Calculated properties

Task: estimate the MGGAC result for In4AlN4Sb [R3m] (remark: doubtful).
Answer: electronic DOS in a window of about ±0.2 eV centered on the Fermi energy 0.156 states/eV per atom